{"formula": "lithium copper bromide Li4CuBr5", "sg": "R3m, rhombohedral", "xc": "DFT-LDA", "average volume per atom [Å³ per atom]": 23}
{"formula": "SnH3Br", "sg": "Cmc21", "xc": "rVV10", "reciprocal of the direction-averaged inverse hole effective mass [m_0]": 1.117}
{"formula": "Cr-Fe compound Cr2Fe", "sg": "Fmmm, orthorhombic", "xc": "PBEsol+DMFT", "maximum dynamically screened moment of a d shell in the paramagnetic state [μ_B]": 1.269, "instantaneous d-shell moment (maximum over sites) [μ_B]": 2.091, "quasiparticle mass enhancement": 2.632}
{"formula": "Cs2CoSeSF", "sg": "Cm, monoclinic", "case": "+2% axial strain along [11-20] at fixed cross-section", "xc": "HSE06 hybrid DFT", "remark": "doubtful", "reciprocal of the direction-averaged inverse hole effective mass [m_0]": 1.252}
{"formula": "Sc3GeN", "sg": "Pm-3m, cubic", "xc": "HSE06 hybrid DFT", "calculated band gap [eV]": 0.0}
{"formula": "iron nitride Fe2N", "sg": "P-3m1, trigonal", "xc": "SCAN", "remark": "doubtful: it includes the strain energy of another functional's geometry", "energy per atom referenced to the P-31m structure [meV per atom]": 32.10}
{"formula": "La2Zr2O7 pyrochlore", "case": "(111)-plane biaxial strain: +2.4%", "xc": "HSE06 hybrid DFT", "remark": "doubtful", "reciprocal of the direction-averaged inverse hole effective mass [m_0]": 0.847}
{"formula": "ZnTiN2", "sg": "I-42d", "xc": "DFT-LDA", "calculated band gap [eV]": 1.6}
{"formula": "Pt-Ni compound Pt3Ni", "sg": "P4/mmm, tetragonal", "xc": "HSE06 hybrid DFT", "total magnetic moment per atom [Bohr magnetons per atom]": 0.5}
{"formula": "BiAs3Te6", "sg": "P21/m, monoclinic", "xc": "DFT-LDA", "remark": "doubtful: it includes the strain energy of another functional's geometry", "formation energy from the elements [eV per atom]": 0.0}
{"formula": "HfPtSe2Te2", "sg": "C2/m", "xc": "HSE06 hybrid DFT", "remark": "doubtful: it includes the strain energy of another functional's geometry", "formation energy from the elements [eV per atom]": -0.8}
{"formula": "sodium indium iodide NaIn2I3", "sg": "Immm, orthorhombic", "xc": "SevenNet-0 (machine-learned potential)", "formation energy from the elements [eV per atom]": -0.9}
{"formula": "Ga2SeTe2", "sg": "R-3m, rhombohedral", "case": "same cell size and shape as Sb2SeTe2", "xc": "DFT-LDA", "DOS within ~0.2 eV of EF [states/eV per atom]": 0.549, "elastic constant C11 [GPa]": 10.19, "elastic constant C12 [GPa]": 48.33, "elastic constant C13 [GPa]": -5.05, "elastic constant C33 [GPa]": -17.41, "elastic constant C44 [GPa]": 0.39}
{"formula": "NbNi8", "sg": "I4/mmm", "xc": "SevenNet-l3i5 (machine-learned potential)", "minimum optical phonon frequency ω_min at the Γ point (imaginary modes negative) [1/cm]": 133.9}
{"formula": "delafossite YCuO2", "sg": "R-3m, rhombohedral", "case": "(10-10)-plane biaxial strain: -2.4%", "xc": "G0W0+BSE", "Eb (lowest direct exciton) [eV]": 0.758, "first bright exciton energy EX [eV]": 3.285, "refractive index n at 589 nm with electron-hole interaction": 2.434}
{"formula": "Pb3HgS2Se2", "sg": "R3m, rhombohedral", "xc": "GW (G0W0@r2SCAN)", "calculated min. direct gap [eV]": 1.510}